1. ZrAuAl2, (001) film, film thickness ~13 Å, plane indexed on the ordered lattice, Sn replacing the outermost Al atoms: optB88-vdW density of states within about 0.2 eV of the Fermi level 0.568 states/eV per atom